DFT results

CrIr2 (I4/mmm, no. 139), on the lattice of CrPt2 by DFT (PBEsol) -> mean NN distance 2.645 Å, ⟨dNN⟩ (Ir site, 12-fold coordination) 2.723 Å
sodium potassium niobate (Pmm2, no. 25) by DFT (PBEsol) (remark: doubtful) -> mean NN distance 2.049 Å